crystal  symmetry  case  method  remark  result
baddeleyite-type HfO2  -  complex of a Lu dopant on a Hf site and an In dopant on a Hf site, μ_tot(q = -1) = 1 μB, μ_tot(q = -2) = 0 μB, q = -1 in a metastable atomic configuration  DD-r2SCAN + one-dimensional multiphonon theory with HSE06 coupling  one charge is never the lowest (negative U); the pair isn't bound at some charges; the host also self-traps holes; from an extrapolated curve; near or past the s-wave limit, so it only shows fast capture; such values missed their lab check badly, and real capture can be far faster  direct MPE hole capture cross section at 300 K (initial charge -2) 6e-12 cm²
GaN  -  complex of a F dopant on a N site and an As dopant on a N site, μ_tot(q = +2) = 0 μB, μ_tot(q = +1) = 1 μB, q = +2 in a metastable atomic configuration  HISS + one-dimensional multiphonon theory with HSE06 coupling  one charge is never the lowest (negative U); one vibration describes it poorly; such values missed their lab check badly, and real capture can be far faster  direct MPE hole capture cross section at 300 K (initial charge +1) 1.3e-22 cm²
4H-SiC  -  complex of a Mg dopant on a Si site and a Mg dopant on a Si site, hexagonal and quasi-cubic Si sites, net spin 2 μB at charge 0 and 3 μB at charge -1, metastable configuration at charge 0  HISS + one-dimensional multiphonon theory with HSE06 coupling  may be a broken-symmetry spin state; the spin is unsure; from an extrapolated curve; near or past the s-wave limit, so it only shows fast capture; such values missed their lab check badly, and real capture can be far faster  direct MPE hole capture cross section at 300 K (initial charge -1) 1e-13 cm²
diamond cubic Si  Fd-3m  Tc on Si's site, net spin 1 μB at charge 0 and 0 μB at charge -1  HSE06 + one-dimensional multiphonon theory  from an extrapolated curve; other routes probably dominate; such values missed their lab check badly, and real capture can be far faster  direct MPE hole capture cross section at 300 K (initial charge -1) 3e-24 cm²; direct MPE hole capture cross section at 150 K (initial charge -1) 1.1e-24 cm²; direct MPE hole capture cross section at 450 K (initial charge -1) 9.7e-24 cm²; nonradiative hole capture coefficient at 300 K, direct multiphonon emission, for a centre initially in charge state -1 4.7e-17 cm³/s; thermal activation energy of σ_p near 300 K, hole capture by the defect in charge state -1 0.06 eV
monoclinic ZrO2  P21/c  Tc on Zr's site, net spin 2 μB at charge +1 and 3 μB at charge 0  HSE06 + one-dimensional multiphonon theory  from an extrapolated curve; other routes probably dominate; such values missed their lab check badly, and real capture can be far faster  direct multiphonon electron capture cross-section at 300 K, charge state +1 2.5e-20 cm²; direct multiphonon electron capture cross-section at 150 K, charge state +1 7.5e-21 cm²; direct multiphonon electron capture cross-section at 450 K, charge state +1 1.3e-19 cm²; nonradiative electron capture coefficient at 300 K, direct multiphonon emission, for a center initially in charge state +1 1.7e-13 cm³/s; thermal activation energy of σ_n near 300 K, electron capture at q = +1 0.08 eV
cubic In2O3  -  Re dopant on an In site, 6-fold O-coordinated In site, mean distance 2.19 Å, total magnetic moment 1 μB for q = +3 and 2 μB for q = +2  HISS + one-dimensional multiphonon theory with HSE06 coupling  such values missed their lab check badly, and real capture can be far faster  direct multiphonon electron capture cross-section at 300 K, charge state +3 8.1e-15 cm²
InGaZnO4  P2/m  Hf on In's site next to interstitial F, with its cations ordered, on the In site with 6 O neighbours at a mean 2.19 Å, net spin 1 μB at charge +1 and 0 μB at charge 0, in a metastable form at charge 0  DD-r2SCAN + one-dimensional multiphonon theory with HSE06 coupling  other routes probably dominate; such values missed their lab check badly, and real capture can be far faster  direct multiphonon electron capture cross-section at 300 K, charge state +1 2.3e-16 cm²
beta-Ga2O3  C2/m  Al on Ga's site next to a vacancy of O, on the O site with 3 Ga neighbours at a mean 1.91 Å and the Ga site with 6 O neighbours at a mean 2.00 Å, net spin 1 μB at charge +1 and 0 μB at charge 0, in a metastable form at charge 0  r2SCAN + one-dimensional multiphonon theory with HSE06 coupling  one charge is never the lowest (negative U); the pair isn't bound at some charges; near or past the s-wave limit, so it only shows fast capture; such values missed their lab check badly, and real capture can be far faster  direct multiphonon electron capture cross-section at 300 K, charge state +1 3.7e-12 cm²
ZnO  -  complex of a vacant Zn site and a F dopant on an O site, total spin moment of 1 μB in the 0 charge state and 0 μB in the -1 charge state  r2SCAN + one-dimensional multiphonon theory with HSE06 coupling  such values missed their lab check badly, and real capture can be far faster  direct multiphonon electron capture cross-section at 300 K, charge state 0 2.6e-20 cm²
AlN  -  W dopant on an Al site, total spin moment of 3 μB in the 0 charge state and 4 μB in the -1 charge state  HISS + one-dimensional multiphonon theory with HSE06 coupling  the spin is unsure; depends on where the coupling is taken; such values missed their lab check badly, and real capture can be far faster  direct multiphonon electron capture cross-section at 300 K, charge state 0 4.6e-17 cm²